DFT results

Task: estimate the r2SCAN result for Hf2MoB2 (space group P4/mbm).
Answer: ε1 at 633 nm -0.89 and dielectric loss factor ε″ at 633 nm wavelength 14

Q: What does r2SCAN give for the Sc-Ru-In compound Sc5RuIn4 (space group P4/mmm)?
A: The ε1 at 633 nm is 3.9 and the dielectric loss factor ε″ at 633 nm wavelength is 19.

Q: What does r2SCAN give for the lanthanum zinc antimonide La6Zn5Sb (space group Cmmm)?
A: The ε1 at 633 nm is -8.0 and the dielectric loss factor ε″ at 633 nm wavelength is 21.

Q: What does r2SCAN give for the barium yttrium copper silicide BaYCuSi3 (space group Fmmm)?
A: The ε1 at 633 nm is 6.4 and the dielectric loss factor ε″ at 633 nm wavelength is 16.

Task: estimate the r2SCAN result for the Tm-Au-In compound TmAuIn (space group P-62m).
Answer: ε1 at 633 nm -1.7 and dielectric loss factor ε″ at 633 nm wavelength 20

Task: estimate the r2SCAN result for Ca2Zn5Si (space group Cmcm).
Answer: ε1 at 633 nm -2.4 and dielectric loss factor ε″ at 633 nm wavelength 16

Task: estimate the r2SCAN result for the Ti-Rh-Au compound Ti2RhAu (space group P4/mmm).
Answer: ε1 at 633 nm -3.7 and dielectric loss factor ε″ at 633 nm wavelength 19

Task: estimate the r2SCAN result for the nickel gallium silicide NiGaSi (space group F-43m).
Answer: ε1 at 633 nm 0.80 and dielectric loss factor ε″ at 633 nm wavelength 6.1

Q: What does r2SCAN give for YNiB4 (space group Cmmm)?
A: The ε1 at 633 nm is 4.8 and the dielectric loss factor ε″ at 633 nm wavelength is 12.

Q: What does r2SCAN give for the Cu-Ga-Al compound CuGaAl2 (space group Cmcm)?
A: The ε1 at 633 nm is -33 and the dielectric loss factor ε″ at 633 nm wavelength is 35.

Q: What does r2SCAN give for Pd8Pt2In (space group C2/m)?
A: The ε1 at 633 nm is -16 and the dielectric loss factor ε″ at 633 nm wavelength is 19.

Task: estimate the r2SCAN result for the Hf-In compound Hf8In (space group I4/mmm).
Answer: ε1 at 633 nm -3.7 and dielectric loss factor ε″ at 633 nm wavelength 20